DFT results

DFT (LDA) gives an isolated sheet of SnSSe (space group Cm, #8) (2 monolayers) a mean electron effective mass of 0.32 m_e.